Within HSE06 hybrid DFT, W on Ga's site with added H near the interface of amorphous SiO2 on amorphous InGaZnO4 (model 2) (4.0 Å into the amorphous InGaZnO4 from interface 1) (remark: one site in one model; includes a wider rearrangement of the stack; an unsure charge correction; not checked against measurements) is found to have a binding energy (positive if bound) relative to interstitial H 5.0 Å into the amorphous InGaZnO4 (Fermi level at the VBM of amorphous InGaZnO4) of -0.48 eV, a binding energy (positive if bound) relative to interstitial H 5.0 Å into the amorphous InGaZnO4 (Fermi level at mid-gap of amorphous InGaZnO4) of -0.48 eV and a binding energy (positive if bound) relative to interstitial H 5.0 Å into the amorphous InGaZnO4 (Fermi level at the CBM of amorphous InGaZnO4) of -0.48 eV.